Computed values

formula & case & functional & remark & result \\
\hline
reaction of adsorbed MoF$_{6}$ with adsorbed Si to give adsorbed MoF$_{5}$ and adsorbed SiF on Mo(321) pre-covered with 5.4 Si atoms per nm² & in-plane cell area 1.11 nm² & rev-vdW-DF2 & the barrier may be too low, as DFT didn't follow the whole path; DFT didn't follow the whole path & d$_{TS}$(Mo-F), breaking bond 1.94 Å; F-Si bond length in the transition state (forming bond) 2.26 Å; absolute value of the transition-state imaginary frequency, frozen slab 99 cm-1; q$_{ads}$(TS), net Bader charge -1.53 e; ZPE difference between transition state and initial state -0.02 eV \\
MoF$_{5}$(ads) → MoF$_{4}$(ads) + F(ads) on MoSi$_{2}$(112) (tetragonal, Si termination, Cl precoverage 6.5 nm⁻²) & in-plane cell area 1.24 nm² & rev-vdW-DF2 & the surface itself rearranges; the layer rearranges into a higher form than its reference, and a lower one may exist; may include a further rebuilding of the surface & d$_{TS}$(Mo-F), breaking bond 2.60 Å; absolute value of the transition-state imaginary frequency, frozen slab 32 cm-1; q$_{ads}$(TS), net Bader charge -1.87 e; ZPE difference between transition state and initial state 0.01 eV \\